Simulation summary

At the PET-OMat-S (machine-learned potential) level, V3P (space group I-4) shows a bulk modulus of 188 GPa.

According to PET-OMat-S+D3(BJ) (machine-learned potential), ordered Mg0.5Hg0.25Zn0.25Se (space group I-42m, tetragonal) has a bulk modulus of 52 GPa.

According to GGA-PBEsol, CaTi2Ir2 (space group I4/mmm, tetragonal) has a bulk modulus of 138 GPa.

According to GGA-PBEsol, Ga3BN2P2 (space group P3m1, trigonal) has a bulk modulus of 135 GPa.

According to MACE-MPA-0 (machine-learned potential), Nb2VCr21 (space group C2/m, monoclinic) has a bulk modulus of 228 GPa.

According to GGA-PBEsol, LiAgCu16 (space group C2/m) has a bulk modulus of 149 GPa.

At the PET-OMAD-S (machine-learned potential) level, Ta2NbW3Al2 (space group C2) shows a bulk modulus of 201 GPa.

At the r2SCAN meta-GGA level, HfZn3AlGa2 (space group C2/m, monoclinic) shows a bulk modulus of 88 GPa.